{"compound": "Zn2Ta", "space_group": "P6_3/mmc", "system": "(10-10) facet", "method": "r2SCAN meta-GGA", "E_surf [J/m^2]": 2.13}
{"compound": "Ge4Te3Se", "space_group": "R3m", "system": "(10-14) facet", "method": "r²SCAN+rVV10", "E_surf [J/m^2]": 0.36}
{"compound": "CuAg3Cl4", "space_group": "Pmn2_1", "system": "(210) facet", "method": "r²SCAN+rVV10", "E_surf [J/m^2]": 0.22}
{"compound": "Heusler MnPd2Ge", "system": "(111) facet", "method": "r2SCAN meta-GGA", "E_surf [J/m^2]": 1.30}
{"compound": "Sn2Pd3Ba", "space_group": "P6mm", "system": "(21-31) facet", "method": "r2SCAN meta-GGA", "E_surf [J/m^2]": 0.79}
{"compound": "Hf3Al4C6", "space_group": "R-3m", "system": "(0001) surface", "method": "r2SCAN meta-GGA", "E_surf [J/m^2]": 1.17}
{"compound": "Al3Hf5N", "space_group": "P6_3/mcm", "system": "(10-11) facet", "method": "r2SCAN meta-GGA", "E_surf [J/m^2]": 2.08}
{"compound": "GaV5C2", "space_group": "P6_3/mmc", "system": "(10-12) facet", "method": "r²SCAN+rVV10", "E_surf [J/m^2]": 2.81}
{"compound": "Ti2SrBaO6", "space_group": "P4/mmm", "system": "(101) facet", "method": "r2SCAN meta-GGA", "E_surf [J/m^2]": 1.22}
{"compound": "Zn2CdCaSe4", "space_group": "I-4", "system": "(110) facet", "method": "r²SCAN+rVV10", "E_surf [J/m^2]": 0.52}
{"compound": "Fe13Tc3", "space_group": "Amm2", "system": "(102) facet", "method": "r2SCAN meta-GGA", "E_surf [J/m^2]": 2.76}
{"compound": "Ag3In2", "space_group": "P-3m1", "system": "(12-32) surface", "method": "r2SCAN meta-GGA", "E_surf [J/m^2]": 0.44}
{"compound": "CuZr2Si4", "space_group": "Cmcm", "system": "(150) facet", "method": "r2SCAN meta-GGA", "E_surf [J/m^2]": 1.79}
{"compound": "CuSb3", "space_group": "R-3m", "system": "(02-21) surface", "method": "r²SCAN+rVV10", "E_surf [J/m^2]": 0.52}
{"compound": "chalcopyrite AgGaSe2", "space_group": "I-42d", "system": "(101) surface", "method": "r²SCAN+rVV10", "E_surf [J/m^2]": 0.49}
{"compound": "IrNi3Er4", "space_group": "Pmm2", "system": "(001) facet, spin-unpolarized", "method": "r2SCAN meta-GGA", "E_surf [J/m^2]": 1.03}
{"compound": "RuZr3", "space_group": "P4/mmm", "system": "(102) facet", "method": "r2SCAN meta-GGA", "E_surf [J/m^2]": 1.75}
{"compound": "BiTmSr2O6", "space_group": "P2_1/c", "system": "(11-1) facet", "method": "r2SCAN meta-GGA", "E_surf [J/m^2]": 1.19}
{"compound": "Bi2GaTe", "space_group": "P4/mmm", "system": "(100) facet", "method": "r²SCAN+rVV10", "E_surf [J/m^2]": 0.29}
{"compound": "BiPS4", "space_group": "Ibca", "system": "(101) facet", "method": "r²SCAN+rVV10", "E_surf [J/m^2]": 0.24}
{"compound": "Ga4Mg2Sm", "space_group": "Immm", "system": "(013) facet", "method": "r2SCAN meta-GGA", "E_surf [J/m^2]": 0.87}
{"compound": "SrPbGeO4", "space_group": "P212121", "system": "(120) surface", "method": "r2SCAN meta-GGA", "E_surf [J/m^2]": 0.68}
{"compound": "VBaTeO6", "space_group": "P-31c", "system": "(11-23) facet", "method": "r2SCAN meta-GGA", "remark": "perhaps lowered by a distortion", "E_surf [J/m^2]": 0.61}
{"compound": "Mn5O8", "space_group": "C2/m", "system": "(001) surface", "method": "r2SCAN meta-GGA", "remark": "perhaps lowered by a distortion", "E_surf [J/m^2]": 1.13}
{"compound": "Zn3HgSe4", "space_group": "Pmn2_1", "system": "(230) facet", "method": "r2SCAN meta-GGA", "E_surf [J/m^2]": 0.30}
{"compound": "Mg2BaF6", "space_group": "P4/mmm", "system": "(112) facet", "method": "r2SCAN meta-GGA", "E_surf [J/m^2]": 0.61}
{"compound": "Sr6CdZrB6O18", "space_group": "R-3", "system": "(3-2-12) facet", "method": "r2SCAN meta-GGA", "remark": "may be polar", "E_surf [J/m^2]": 1.14}
{"compound": "calciotantite (Ta4CaO11)", "system": "(10-10) facet", "method": "r2SCAN meta-GGA", "E_surf [J/m^2]": 1.30}
{"compound": "Li2SiSe3", "space_group": "Cmc2_1", "system": "(010) facet", "method": "r²SCAN+D4", "E_surf [J/m^2]": 0.37}
{"compound": "CrSeCl", "space_group": "Pmmn", "system": "(001) facet", "method": "r²SCAN+rVV10", "E_surf [J/m^2]": 0.14}
{"compound": "Rb2HfS4", "space_group": "Pbca", "system": "(100) surface", "method": "r²SCAN+rVV10", "E_surf [J/m^2]": 0.47}
{"compound": "BiPb2NaO6", "space_group": "R3", "system": "(01-15) facet", "method": "r2SCAN meta-GGA", "remark": "may be polar", "E_surf [J/m^2]": 0.67}